According to PBEsol, orthorhombic ordered Ba<sub>0.75</sub>Ca<sub>0.25</sub>S [Cmmm, #65] has a lowest optical phonon at the zone centre (negative if imaginary) of 63.18 cm⁻¹, a mean lattice thermal conductivity at 300 K of 3.310 W/(m K), a mean lattice thermal conductivity at 300 K with a single isotope of each element of 3.322 W/(m K), a mean electronic relative permittivity of 5.105 and a long-wavelength refractive index (mean over directions) of 2.260.